DFT-PBEsol run on Fe at the Σ5 (310)[001] symmetric tilt grain boundary in bcc Mo, one solute atom per 0.78 nm² (remark: the same calculation in r2SCAN missed its lab check) finished: lowest segregation energy, referenced to a substitutional site in bulk Mo (negative values favour segregation) = -0.39 eV